{"compound": "cesium tetrabromozincate (Cs2ZnBr4)", "space_group": "Pnma", "system": "tellurium replacing bromine (site 3 of 3), 1 in 16", "method": "HSE06@PBE", "calculated largest energy gap near the Fermi level [eV]": 1.961, "calculated highest occupied to lowest unoccupied eigenvalue gap [eV]": 1.361, "net spin magnetisation per cell [μ_B]": 1, "highest spin magnetic moment among all atomic sites [μ_B]": 0.346}
{"compound": "boron phosphide (BP)", "space_group": "I-4m2", "system": "beryllium replacing boron, under +1.5% of biaxial strain in the (001) plane, 1 in 16", "method": "MACE-MPA-0 (machine-learned potential)", "substitution energy E_sub [eV]": 0.74}
{"compound": "GaAl2As3", "space_group": "Cm", "method": "PBE", "calculated largest energy gap near the Fermi level [eV]": 1.445, "calculated highest occupied to lowest unoccupied eigenvalue gap [eV]": 1.445}
{"compound": "CoNiSi4 (cobalt nickel silicide)", "space_group": "P4/mmm", "system": "neutral cobalt antisite on the nickel site, 24-atom cell, from the pure elements", "method": "PBE", "E_f [eV]": -0.25}
{"compound": "Ni-Al compound Ni3Al4", "space_group": "C2/m", "system": "(001) facet, 9.1 Å film", "method": "PBE", "surface energy γ [J/m2]": 1.40}
{"compound": "Hf2TiNb3N6 (hafnium titanium niobium nitride)", "space_group": "P3m1", "system": "oxygen replacing nitrogen (site 6 of 6), 16.7% O", "method": "PBE", "a [angstrom]": 3.019, "cell parameter along the c axis [angstrom]": 16.69, "mean dopant–neighbour distance over the 6 closest atoms [angstrom]": 2.318, "relative change in volume per atom [%]": 0.775}
{"compound": "rutile VO2", "space_group": "P42/mnm", "system": "(100) surface, 11.4 Å film", "method": "PBEsol", "remark": "doubtful", "surface energy γ [J/m2]": 0.66}
{"compound": "HfTaO4 (hafnium tantalum oxide)", "space_group": "P4/mmm", "system": "(101) facet, 5.8 Å film", "method": "PBEsol", "density of electronic states g(E) within roughly 0.2 eV on either side of the Fermi level [states/eV per atom]": 0.699}